Simulation summary

TaC (space group Fm-3m), interstitial Be; r2SCAN; net Bader charge of beryllium: 1.57 e; local magnetic moment on Be: 0 Bohr magnetons; V_rel: 8.3 Å³; closest Be-C contact: 1.83 Å; closest Be-Ta contact: 2.22 Å